First-principles data

chalcopyrite BeGeN2, +2.4% (001) biaxial strain, out-of-plane dimension fixed by PET-OMat-S (machine-learned potential) => energy relative to the unstrained cell 14.10 meV/atom, mean in-plane stress, positive in tension 9.520 GPa
AlB2-type VB2 (P6/mmm) by DFT-LDA => density of states within about 0.2 eV of the Fermi level 0.391 states/eV per atom, mean Fermi velocity 5.037 10⁵ m/s
FeRuRhGe (#216) by MACE-MPA-0 (machine-learned potential) => bulk modulus 239 GPa
Fe3RuPt8 (#12) by SevenNet-l3i5 (machine-learned potential) (remark: not the ground state; doubtful: it relaxed to a cell whose proportions differ from the given one's by over 8%) => volume 14 Å³ per atom
Li2TeS (#8) by HSE => computed band gap 1.4 eV
Ir2Ni (#164), +1% uniaxial deformation along [11-20] by r2SCAN+rVV10 => density of states within about 0.2 eV of the Fermi level 1.087 states/eV per atom, mean Fermi velocity 4.469 10⁵ m/s, spin polarisation near the Fermi level -22.70 %, largest spin moment on one atom 0.524 μB, energy relative to the unstrained cell 2.002 meV/atom, uniaxial stress, positive in tension 4.789 GPa
SnHfSi2O8 (#10) by GGA-PBEsol => lowest optical phonon at the zone centre (negative if imaginary) 113.3 cm⁻¹, mean electronic relative permittivity 4.196, long-wavelength refractive index (mean over directions) 2.049
AlB3P2As2 (#156) by HSEsol (remark: without LO-TO splitting) => highest zone-center phonon frequency 771 cm⁻¹